First-principles data

| compound | case | functional | sum of net atomic Bader charges over the adsorbate [e] | work function change upon adsorption, ΔΦ [eV] | ω_max of the adsorbate (harmonic) [cm^-1] |
|---|---|---|---|---|---|
| H adatom on Ir(111) precovered with 1.9 hexafluoroacetylacetonate per nm² | 1.61 nm² cell, hfac: hexafluoroacetylacetonate | rev-vdW-DF2 | -0.03 | 0.00 | 2143 |